Within r2SCAN+rVV10, monoclinic GeS4 (space group #4) is found to have an atomic volume of 27 Å³ per atom.

Within r2SCAN+rVV10, tetragonal titanium tin oxide TiSn2O4 (space group #135) is found to have an atomic volume of 15 Å³ per atom.

rhombohedral platinum copper antimonide Pt4CuSb3 (space group #166) was studied in r2SCAN+rVV10, where its atomic volume equals 19 Å³ per atom.

Within DFT-r2SCAN, MgZrN2 (space group I41/amd) is found to have an atomic volume of 11 Å³ per atom.

Within DFT-r2SCAN, orthorhombic titanium germanide TiGe5 (space group #63) is found to have an atomic volume of 20 Å³ per atom.

Within r2SCAN+rVV10, tetragonal lead yttrium gold oxide PbYAuO5 (space group #90) (spin-unpolarized) is found to have an atomic volume of 13 Å³ per atom.

monoclinic Al4As2Se3 (space group #9) was studied in DFT-r2SCAN, where its atomic volume equals 24 Å³ per atom.

monoclinic indium gallium selenide InGa3Se6 (space group #7) was studied in r2SCAN+rVV10, where its atomic volume equals 26 Å³ per atom.

orthorhombic intermetallic NbAuSn2 (space group #74) was studied in DFT-r2SCAN, where its atomic volume equals 22 Å³ per atom.

Within r2SCAN+rVV10, tetragonal magnesium beryllium selenide MgBeSe2 (space group #122) is found to have an atomic volume of 21 Å³ per atom.

triclinic MgNiGe3As4 (space group #2) (spin-unpolarized) was studied in r2SCAN+rVV10, where its atomic volume equals 21 Å³ per atom.

monoclinic niobium nitride Nb3N4 (space group #12) (spin-unpolarized) was studied in DFT-r2SCAN, where its atomic volume equals 12 Å³ per atom.